Calculated properties

According to r2SCAN-L, tetragonal PdMn₂Zr₃ (space group No. 123) has a computed band gap of 0.00 eV.

According to hybrid DFT (HSE06), monoclinic BiLu₂AsO₈ (space group No. 5) has a computed band gap of 3.10 eV.

At the PET-OMAD-S (machine-learned potential) level, monoclinic scandium(III) sulfide (Sc₂S₃) (space group No. 15) shows an average volume per atom of 20.4 A^3/atom.

According to DFT (r2SCAN), hexagonal AgTi₃N (space group No. 194) has a 300 K lattice-scattering resistivity in the basal plane of 106.5 uOhm cm, a ρ_ph(300 K) along c of 63.22 uOhm cm, an e-ph coupling constant of 0.521 and an electronic mean free path at T = 300 K of 2.693 nm.

According to hybrid DFT (HSE06), tetragonal Al₃Ag₂Ta (space group No. 99) has an average volume per atom of 16.7 A^3/atom.

At the r2SCAN+D3(BJ) level, trigonal Ga₄TeS₃ (space group No. 156) shows an average volume per atom of 23.7 A^3/atom.

According to hybrid DFT (HSE06), rhombohedral Y₂Mg₃O₆ (space group No. 160) has a computed band gap of 3.70 eV.

At the HSEsol+SOC level, tetragonal OsLuSi₃ (space group No. 107) shows an electronic DOS in a window of about ±0.2 eV centered on the Fermi energy of 0.327 states/eV per atom.